Simulation summary

| Formula | Space group | System | Functional | Remark | Result | experiment |
|---|---|---|---|---|---|---|
| As1 Ca1 Ga1 O1 | No. 186 | +0.75% shear strain between [0001] and [1-100] | GGA-PBEsol | doubtful | conduction-band effective mass 0.13 m₀ | - |
| Co1 Mn1 O6 Y2 | No. 148 | - | WC | - | DOS within ~0.2 eV of EF 0.202 states/eV per atom; near-EF spin polarization 89.76 %; maximum local spin moment 2.883 Bohr magnetons | - |
| Hg5 Sn3 | No. 123 | - | r²SCAN | - | formation energy 0.16 eV atom⁻¹ | - |
| Na2 Se2 Sr1 | No. 164 | -2% biaxial strain in the (11-20) plane | MACE-MPA-0+D3(BJ) (machine-learned potential) | - | mean atomic volume 26.3 Å³ per atom | - |
| Ag1 H1 S1 | No. 26 | - | PBEsol+D3(BJ) | - | directional harmonic mean hole mass ⟨1/mh*⟩⁻¹ 0.585 m₀ | - |
| Cu2Sb-type manganese aluminum germanide | - | -0.5% uniaxial strain along [100] | r²SCAN | - | total magnetic moment per atom 0.79 μB per atom | unstrained MnAlGe (Cu2Sb type, P4/nmm): saturation moment per atom = 0.567 μB |
| C4H5N3Se | No. 2 | - | rev-vdW-DF2 | - | calculated VBM–CBM gap 3.26 eV | - |
| C3 Hf2 Nb2 | No. 160 | - | GGA-PBEsol | - | DOS within ~0.2 eV of EF 0.409 states/eV per atom | - |
| vanadium monoxide (VO) | No. 119 | - | GGA-PBEsol | doubtful: the average over energy may be far from the value at the Fermi level itself, and can even change the other way | DOS within ~0.4 eV of EF 0.672 states/eV per atom | - |
| As1 O4 Ta1 | No. 36 | - | GGA-PBEsol | - | mean atomic volume 13.0 Å³ per atom | - |
| Cd1 Mg2 Te5 Zn2 | No. 119 | - | r²SCAN | - | conduction-band effective mass 0.15 m₀ | - |
| BFN (Ba2FeNbO6) | No. 225 | - | HSE | not the ground state | maximum local spin moment 4.230 Bohr magnetons | - |
| Ba2 O2 Se2 Sn1 | No. 11 | - | HSEsol | - | calculated Eg (direct) 2.545 eV; median optical excitation energy 6.798 eV | - |
| C6H3Cl3 | C2/c | at 4 GPa | r²SCAN+rVV10 | - | directional harmonic mean hole mass ⟨1/mh*⟩⁻¹ 1.355 m₀ | - |
| Ag13In3 | Amm2 | -1% uniaxial strain along [100] | MACE-MPA-0 (machine-learned potential) | - | mean atomic volume 18.8 Å³ per atom | - |
| Ag2 Ni3 Rh1 | No. 38 | - | PBEsol+DMFT | - | calculated VBM–CBM gap 0.00 eV | - |